{"formula": "HfO2", "case": "recoiling Hf atom, monoclinic baddeleyite structure, axes a < b < c, β = 99°, bonded to 7 O, 192-atom cell at 0 K, kicked along [-1 0.71 -0.52], 22° from pointing at a bonded neighbour, on a line that passes 0.8 Å from the O atom 4.9 Å ahead, one trajectory after a recoil of 32.6 eV", "xc": "r2SCAN molecular dynamics", "PKA kinetic energy at t = 8.68 fs [eV]": 29.26, "PKA kinetic energy at t = 12.51 fs [eV]": 25.43, "PKA kinetic energy at t = 18.47 fs [eV]": 18.95, "PKA kinetic energy at t = 28.38 fs [eV]": 12.61, "PKA kinetic energy at t = 41.76 fs [eV]": 7.43, "PKA kinetic energy at t = 62.6 fs [eV]": 3.39}
{"formula": "oxygen interstitial defect in amorphous In-Ga-Zn oxide of metal composition In:Ga:Zn = 3:2:1", "xc": "r2SCAN", "remark": "a learned potential made the glass; not checked against measurements, and a related check on crystals missed", "site-to-site standard deviation of the 0/-2 thermodynamic transition level [eV]": 0.19}